Simulation summary

Zn$_6$Al$_3$GaO$_{12}$ [Pm] by WC (remark: doubtful: it includes the strain energy of another functional's geometry) -> mixing enthalpy with respect to R3m Zn$_3$Ga$_2$O$_6$ and R3m Zn$_3$Al$_2$O$_6$ 17.76 meV per atom